compound & system & functional & remark & lower limit of log10 of the uptake-rate ratio Cu(110)/SiO2 at 150 °C & lower limit of log10 of the uptake-rate ratio Cu(110)/SiO2 at 250 °C & lower limit of log10 of the uptake-rate ratio Cu(110)/SiO2 at 350 °C & upper estimate of log10 of the uptake rate on Cu(110) relative to SiO2 at 150 °C & upper estimate of log10 of the uptake rate on Cu(110) relative to SiO2 at 250 °C & upper estimate of log10 of the uptake rate on Cu(110) relative to SiO2 at 350 °C \\
\hline
clean Cu(110) vs. amorphous SiO2 with 4.1 OH/nm² & initial uptake of RuO4 with no inhibitor, precursor at 10 Pa & transition-state theory on optB88-vdW//r2SCAN+rVV10 (no better than guessing on published processes) & r2SCAN+rVV10 missed its lab check on sticking probabilities; first steps on ideal surfaces, not a film's selectivity; one patch of a glass that a learned potential made; the limits are for a further step that takes 1 s or no time; the slab has a lower form; this approach missed its lab check on selectivity; uptake on Cu(110) may be too high & 10.1 & 9.0 & 8.2 & 22.2 & 21.1 & 20.3 \\